DFT results

Task: estimate the GGA-PBE result for Si2SnGe (space group Pmm2).
Answer: density ρ 4.153 g/cm³, average distance from each atom to its closest neighbor 2.474 angstrom, mean nearest-neighbour (NN) distance of germanium for a coordination number of 4 2.546 angstrom and mean nearest-neighbour (NN) distance of tin for a coordination number of 4 2.612 angstrom